Task: estimate the r2SCAN result for LaPdGe (space group P-6m2).
Answer: imaginary part of the dielectric constant due to interband transitions at 3 eV 11 and imaginary part of the dielectric constant due to interband transitions at 5 eV 7.9

Task: estimate the r2SCAN result for NaLi2AuO2 (space group Pnnm, no. 58).
Answer: electron mass parallel to the b-axis 0.41 m₀, effective electron mass in the c direction 0.90 m₀ and electron effective mass m_e* along the a direction 0.98 m₀

Q: What does r2SCAN give for CeAsSe (space group Pnma, no. 62)?
A: The interband ε_2 averaged over 800–2500 nm is 3.2.

Task: estimate the r2SCAN result for Na2Cd2IrO6 (space group C2/m, no. 12).
Answer: electron effective mass m_e* along the a direction 0.71 m₀ and electron mass parallel to the b-axis 1.9 m₀

Q: What does r²SCAN+U+rVV10 give for CuAu2F8 (space group P-1)?
A: The Cu spin moment magnitude (with SOC) is 0.80 Bohr magnetons.

Q: What does r²SCAN+rVV10 shifted to the HSE06 gap give for Ba2ZnP2 (space group Ibam)?
A: The n(0) is 2.92, the ε_inf is 8.54, the optical constant n at 589 nm is 3.48, the birefringence Δn at long wavelengths is 0.210, the birefringence value (Δn) at λ = 589 nm is 0.424 and the direct absorption onset at α = 1 μm⁻¹ is 1.48 eV.

Q: What does r2SCAN give for CaSc2Zr3N6 (space group C2/m, no. 12)?
A: The ε′(633 nm) is 0.02 and the imaginary dielectric function ε_2(633 nm) is 0.76.

Task: estimate the r2SCAN result for BaPd5P3 (space group Cmcm, no. 63).
Answer: unscreened free-electron (Drude) plasma energy 2.59 eV, lowest principal unscreened plasma frequency 1.79 eV, lowest volume plasmon energy E_p 16.46 eV, localized surface plasmon resonance quality factor −ε_1/ε_2 at 633 nm 0.00, fraction of incident sunlight absorbed by an opaque specimen 46 % and visible light transmittance of a 10 nm film 30 %

Task: estimate the r²SCAN+rVV10 result for La4Si4I3 (space group C2/m, no. 12).
Answer: formation energy -1.2 eV/atom

Task: estimate the r²SCAN+U result for Cd2FeGeO4 (space group P1, no. 1).
Answer: elastic tensor component C11 150 GPa, elastic tensor component C12 74.8 GPa, elastic tensor component C13 65.4 GPa, elastic tensor component C22 118 GPa, elastic tensor component C23 55.7 GPa and elastic tensor component C33 150 GPa

Task: estimate the r2SCAN result for MgIrAs (space group P-62m, no. 189).
Answer: unscreened free-electron (Drude) plasma energy 4.43 eV, lowest principal unscreened plasma frequency 1.67 eV, lowest volume plasmon energy E_p 19.39 eV, fraction of incident sunlight absorbed by an opaque specimen 48 %, visible light transmittance of a 10 nm film 36 % and spectral width of the indefinite-permittivity range 1.02 eV

Task: estimate the r2SCAN result for MgSe2O7 (space group P-1, no. 2).
Answer: elastic tensor component C11 77.9 GPa, elastic tensor component C12 18.8 GPa, elastic tensor component C13 19.3 GPa, elastic tensor component C22 52.5 GPa, elastic tensor component C23 26.2 GPa and elastic tensor component C33 45.0 GPa